Computed values

| Crystal | Symmetry | Functional | Largest atomic moment [μB] | Magnetisation [T] | Size of the spin polarisation at Fermi level [%] | Lead of parallel spins over the best other order [meV per magnetic atom] |
|---|---|---|---|---|---|---|
| Ce-Sc-Al compound CeSc4Al5 | #166 | r2SCAN meta-GGA | 0.82 | 0.00 | 0.0 | -6 |